clean Cu(111) surface, methoxo(methyl)bis(methylcyclopentadienyl)hafnium adsorbed on a full inhibitor layer of ethanol (bound by EtOH → C2H5O* + ½ H2; 4.7 per nm²), less one molecule per cell,, 1.48 nm² slab cell, gas phase at 10 Pa by transition-state theory on r²SCAN+rVV10 (remark: not checked against measurements; the inhibitors move aside, over an unknown barrier; with estimated vibrations) -> log10(equilibrium coverage) of the molecularly adsorbed species at 250 °C, as a fraction of sites and with reactions neglected -6.6
amorphous InGaO_x (In/Ga = 2/1), Ga atom (bonded to 4 O; 3.80 Å from the defect) at an O vacancy holding two H (charge 0; as two H on metals; the missing O was bonded to 3 In and 1 Ga; nearest metals Ga at 1.9 Å, In at 2.2 Å, In at 2.3 Å, In at 2.5 Å and In at 3.4 Å) by LAK on r²SCAN geometries (remark: such values missed their lab check; a learned potential made the glass) -> ⁷¹Ga quadrupolar coupling constant C_Q 19.6 MHz
aqueous oxidation of the Si-Si bond of Si(OH)-Si across the dimer of a nine-atom cage cut from Si(100) and capped with H (a cluster model of silicon) by HO2⁻, 3 additional explicit water molecules, 1 M etchant, stepwise oxidation by ωB97M-V/C-PCM//B3LYP-D4 (remark: this method missed its lab check) -> Gibbs free energy barrier at 25 °C (largest rise from the reactants or any preceding minimum) 34.5 kJ/mol, log10 of the reaction rate per bond in 1/s from the Eyring equation at 25 °C with 1 M etchant 6.8
ZnInGaO₄ (space group R3m, no. 160), interstitial Fe (Feᵢ), ordered structure, charge state +3, 5 unpaired electrons, free-carrier scattering neglected, defect concentration 1 × 10²⁰ cm⁻³ by HSE06 (partly with r²SCAN force constants) + T-matrix and Boltzmann transport (remark: the same calculation in r2SCAN missed its lab check on dopants that give free carriers; the defect's scattering is probably a little low; leaves out scattering by the defect's spin or reorientation; the real, disordered material conducts heat much less well) -> lattice thermal conductivity perpendicular to the c axis at 300 K 17.5 W/(m K), κ_L ∥ c at 300 K 14.2 W/(m K)
Si–Si bond oxidation in Si(OH)₃-SiH₃ (Si cluster model) by aqueous HO₂⁻, 3 additional explicit water molecules, 1 M etchant, stepwise oxidation by ωB97M-V/SMD//B3LYP-D4 (remark: this method missed its lab check) -> gas-phase electronic contribution to the activation free energy at 25 °C 5.8 kJ/mol, implicit solvation contribution to the free energy barrier at 25 °C 26.9 kJ/mol, zero-point correction to the Gibbs free energy barrier at 25 °C -4.0 kJ/mol, thermal enthalpy term in the activation free energy at 25 °C -0.5 kJ/mol, contribution of the entropy of activation to ΔG‡ at 25 °C (−TΔS‡) 2.8 kJ/mol
a-Al₂O₃ surface at a coverage of 7.2 OH/nm², band of the Si-O stretch of O bonded to Al and Si (mixed with the Al-O stretch of O bonded to Al and Si; one mode per cell) at the reacting site after the step O-H* + SiMe3(NMe2) → O-SiMe3* + HNMe2, lateral cell size 1.1 nm² by r²SCAN+rVV10 (remark: not checked against measurements; one small patch, and a learned potential made the glass; the product may have lower forms) -> out-of-plane IR intensity per cell 160 km/mol
HCl + clean bixbyite Y₂O₃(111) system, coverage 0.52 × 10¹⁴ cm⁻², molecular state by ωB97M-V//r²SCAN+rVV10 (remark: not checked against measurements; at best metastable, as a reacted form is lower in r2SCAN+rVV10) -> adsorption energy (negative if bound) -0.44 eV
Si dangling bond back-bonded to three C atoms near the Al₂O₃/4H-SiC(0001) interface, 0.9 Å into the 4H-SiC from interface 1, the Si face, (0001), of 4H-SiC against Al2O3, Fermi level at the VBM of 4H-SiC, against H2 molecules by r²SCAN (remark: one site in one model; not checked against measurements) -> formation energy relative to the H-passivated site (q = +1) 0.47 eV, formation energy relative to the H-passivated site (q = 0) 1.59 eV, formation energy relative to the H-passivated site (q = -1) 3.73 eV
reaction Mo(C6H6)2* → Mo(cyclo[CCHCHCHCHCH])(C6H6)* + H* on Mo(110) by RPBE//rev-vdW-DF2 -> forward activation barrier from the adsorbed reactant 0.71 eV, energy of the activated complex relative to the reactant in the gas phase 0.54 eV
gaseous GaMe2(CH2SiMe3), name: dimethyl(trimethylsilylmethyl)gallium by ωB97M-V//ωB97X-D3(BJ) -> C 2p contribution to the orbital from which the electron is removed in vertical ionisation 78 %, Ga 4p contribution to the orbital from which the electron is removed in vertical ionisation 8 %, H 1s contribution to the orbital from which the electron is removed in vertical ionisation 5 %, RMS radius of the orbital vacated by vertical ionization 2.2 angstrom
gas-phase reaction PtF2 → PtF + F by a collision-limit estimate on PBE0-D3(BJ) (remark: not checked against measurements; spin-orbit coupling is treated only roughly) -> log10(k∞,max/s⁻¹) at 200 °C -29.9, log10(k∞,max/s⁻¹) at 300 °C -21.7, log10(k∞,max/s⁻¹) at 400 °C -16.0
dissociation of adsorbed CHCOH into adsorbed CCOH and H on Ru(101̄5) by optB88-vdW//rev-vdW-DF2 (remark: the same calculation in rev-vdW-DF2 missed its lab check) -> forward activation barrier from the adsorbed reactant 0.21 eV, energy of the activated complex relative to the reactant in the gas phase -3.44 eV
a-InGaZnO (In:Ga:Zn = 4:1:1), O atom (bonded to 3 In and 1 Ga at 1.92 to 2.44 Å), melt-quench model no. 2, without defects by r²SCAN with semicore states (remark: such values missed their lab check; a learned potential made the glass) -> nuclear quadrupole coupling constant C_Q of ¹⁷O -1.98 MHz
Ar–Ti pair (neutral atoms, isolated), putative electronic ground state by scalar-relativistic r²SCAN -> energy of the next electron configuration found above the lowest at 0.2 Å separation 0.89 eV, energy of the next electron configuration found above the lowest at 0.25 Å separation 0.29 eV, energy of the next electron configuration found above the lowest at 0.3 Å separation 0.57 eV, energy of the next electron configuration found above the lowest at 0.35 Å separation 0.44 eV, energy of the next electron configuration found above the lowest at 0.4 Å separation 0.69 eV, energy of the next electron configuration found above the lowest at 0.5 Å separation 0.75 eV
TaSi2 (space group P6222), Si on Ta's site paired with one Ta vacancy by RPBE (remark: the same calculation in r2SCAN missed its lab check on diffusion in compounds; a lower path may exist) -> activation energy for migration within the ab plane 4.58 eV, activation enthalpy of diffusion perpendicular to c, ΔH_f + ΔH_m, at stoichiometry and 300 °C 9.10 eV, E_m (⊥ c) from the lowest metastable minimum on the path 4.35 eV, migration energy E_m (∥ c) 4.20 eV, Q∥c (formation plus migration), stoichiometric crystal at 300 °C 8.72 eV
diamond cubic Si, In–vacancy complex (In_{Si}–V_{Si}), total spin moment of 0 μB in the +1 charge state and 1 μB in the 0 charge state by HSE (remark: it has rearranged away from the named sites) -> mass-weighted structural difference ΔQ = (Σ m_i ΔR_i²)^½ between charge states +1 and 0 0.71 amu^½ Å, max. atomic displacement, +1/0 0.03 angstrom